First-principles data

We ran r2SCAN on HSE06 geometries on the point defect Zr_Al in wurtzite AlN (charge 0, spin 1/2, about Cs symmetry, nucleus: Al with 4 N at 1.87 to 1.91 Å, 3.3 Å from the atom with the most spin) (remark: the isotropic part lacks core polarization) and found that its isotropic ²⁷Al HFCC is 19.5 MHz and its ²⁷Al anisotropic hyperfine constant b (A∥ = a + 2b) is 1.57 MHz.